Computed values

| Formula | Space group | Case | Functional | Remark | Result |
|---|---|---|---|---|---|
| Y<sub>2</sub>Co<sub>3</sub>Ge<sub>5</sub> | Ibam, #72 | - | r²SCAN+DMFT at 600 K with a fixed double counting, paramagnetic, with an assumed rate for phonons | with mostly assumed scattering | resistivity at 600 K by DMFT 86 μΩ cm; paramagnet's Seebeck coefficient at 600 K by DMFT -17 μV/K |
| ZrCo<sub>4</sub>Al | F-43m, #216 | - | r²SCAN+DMFT at 600 K with a fixed double counting, paramagnetic, with an assumed rate for phonons | with mostly assumed scattering | resistivity at 600 K by DMFT 75 μΩ cm; Seebeck coefficient at 600 K by DMFT -41.3 μV/K |
| MnCoGe | Pnma, #62 | - | r²SCAN+DMFT at 600 K with a fixed double counting, paramagnetic, with an assumed rate for phonons | - | resistivity at 600 K by DMFT 215 μΩ cm; paramagnet's Seebeck coefficient at 600 K by DMFT -21 μV/K |
| L21 Co<sub>2</sub>TiAl | - | - | r²SCAN+DMFT at 600 K with a fixed double counting, paramagnetic, with an assumed rate for phonons | with mostly assumed scattering | resistivity at 600 K by DMFT 82 μΩ cm |
| Mn2FeAl3 | C2/m | double counting: fixed, bands: r2scan, kelvin: 600 | r²SCAN+DMFT at 600 K with a fixed double counting, paramagnetic, with an assumed rate for phonons | - | resistivity at 600 K by DMFT 135 μΩ cm; Seebeck coefficient at 600 K by DMFT -2 μV/K |
| MnCo3B4 | Pm | - | r²SCAN+DMFT at 600 K with a fixed double counting, paramagnetic, with an assumed rate for phonons | with mostly assumed scattering | resistivity at 600 K by DMFT 141 μΩ cm |
| NbMn<sub>3</sub>Ni<sub>12</sub> | P4/mmm, #123 | - | r²SCAN+DMFT at 600 K with a fixed double counting, paramagnetic, with an assumed rate for phonons | - | resistivity at 600 K by DMFT 123 μΩ cm; Seebeck coefficient at 600 K by DMFT 27.9 μV/K |
| CrCoSi | Pnma, #62 | - | r²SCAN+DMFT at 600 K with a fixed double counting, paramagnetic, with an assumed rate for phonons | - | resistivity at 600 K by DMFT 262 μΩ cm; Seebeck coefficient at 600 K by DMFT -16.1 μV/K |